Computed values

CdZrCSe in P3m1 (+2% uniaxial strain along [0001], other dimensions held) was studied in DFT-LDA, where its energy relative to the unstrained cell equals 2.311 meV/atom and its uniaxial stress, positive in tension equals 1.614 GPa.
CdB2ZrO6 in R-3 (-1% biaxial strain in the (0001) plane) was studied in GGA-PBE, where its volume equals 11.2 Å³ per atom.
Within GGA-PBEsol, Ba2HfReO6 in P4/mmm (+3.38% shear strain between [110] and [001]) is found to have a calculated band gap of 0.00 eV.
NbSiC2 in R3m (-1.5% uniaxial strain along [1-100]) was studied in GGA-PBEsol, where its lattice constant c equals 16.62 Å, its density equals 5.002 g/cm³, its mean distance to the nearest neighbour equals 1.945 Å, its shortest distance from Nb to its first shell of neighbours equals 2.036 Å, its longest distance from Nb to its first shell of neighbours equals 2.158 Å and its mean transverse strain equals 0.366 %.
Within PBE+U, AgNiTiO4 in Imma is found to have an energy of formation of -1.88 eV per atom.
Within GGA-PBEsol, SnO2 (tin dioxide) in C222_1 is found to have a calculated band gap of 2.17 eV. As measured, SnO2 (P42/mnm) has a band gap of 3.64 eV.
AuInSe2 in P3m1 was studied in r²SCAN (remark: doubtful: it includes the strain energy of another functional's geometry), where its energy of formation equals -0.32 eV per atom.
Rb2AgBiCl6 in P4/mmm was studied in LAK (remark: doubtful: so small a gap may close between the k-points), where its calculated band gap equals 0.09 eV.
MoGeSi in I4mm (+0.8% biaxial strain in the (001) plane) was studied in DFT-LDA, where its volume equals 14.0 Å³ per atom.
Within AM05, Na3TlF6 in Fm-3m is found to have a mean electron mass of 0.64 electron masses.
An ultrathin sheet of CdBrI (+1.6% biaxial strain in its plane) was studied in WC, where its calculated smallest direct gap equals 2.777 eV.
ordered KCl0.5I0.5 in P4/mmm (on the lattice of Tl2ClI) was studied in r²SCAN, where its mean distance to the nearest neighbour equals 3.398 Å and its mean distance from the K site to its 6 nearest neighbours equals 3.401 Å.
Mg2GeSiN4 in Pc was studied in SevenNet-l3i5 (machine-learned potential), where its lowest optical phonon at the zone centre (negative if imaginary) equals 180.1 cm⁻¹.
NaBiSe2 in R-3m was studied in SevenNet-l3i5+D3(BJ) (machine-learned potential), where its shear modulus (Hill average) equals 19.14 GPa, its Young's modulus (Hill average) equals 49.30 GPa, its elastic constant C11 equals 71.51 GPa, its elastic constant C12 equals 26.91 GPa, its elastic constant C13 equals 26.66 GPa and its elastic constant C33 equals 50.35 GPa.
Within GGA-PBE, WN in P63mc (-3.6% biaxial strain in the (0001) plane) is found to have a density of states within about 0.2 eV of the Fermi level of 0.603 states/eV per atom, a mean Fermi velocity of 4.349 10⁵ m/s, an energy relative to the unstrained cell of 47.76 meV/atom and a mean in-plane stress, positive in tension of -19.39 GPa.
Within GGA-PBE, Ag4VO4 in I-4 (-0.5% biaxial strain in the (100) plane) is found to have a volume of 15.5 Å³ per atom.